* BaMn4InO7 (F-43m): DFT-r2SCAN density of electronic states g(E) within roughly 0.4 eV on either side of the Fermi level 0.248 states/eV per atom, DOS spin polarization near E_F 99.46 %, maximum local spin moment 4.237 μB